DFT results

Q: What does DFT-r2SCAN give for a (010) slab of Cu₃PSe₃S [Cm, no. 8] (top layer half a layer of CuSe, then CuSe, from the bulk band edges)?
A: The valence band maximum below the vacuum level is 5.19 eV.

Task: estimate the DFT-r2SCAN result for a dilute Hf solute in L12 Mn3Ge [Pm-3m] (remark: it replaces Mn).
Answer: solution enthalpy at the solid solubility limit 1.32 eV, solute misfit volume 12.3 Å³ per solute atom and impurity moment μ_imp 0.3 Bohr magnetons